Calculated properties

| Compound | Space group | Case | Theory | Remark | Result |
|---|---|---|---|---|---|
| Au3Yb7 | P6_3mc | - | BEEF-vdW | - | density of states within about 0.4 eV of the Fermi level 0.567 states/eV per atom |
| Al2MoNbTi | P-1 | - | PBEsol | - | density of states within about 0.4 eV of the Fermi level 0.729 states/eV per atom; energy of mixing from Ti2MoAl2 and Nb2MoAl2 in the C2/m structure 1.772 meV/atom |
| AsOY | Cm | fluorine incorporated on the oxygen sublattice (FO), on 1 of 10 sublattice sites | r²SCAN | doubtful: it includes the strain energy of another functional's geometry | substitution energy -0.02 eV |
| Hf5Rh4Ru | - | (110)-oriented slab, roughly 9 Å in thickness, outermost Rh sites occupied by Co | SOGGA | - | work function 3.96 eV |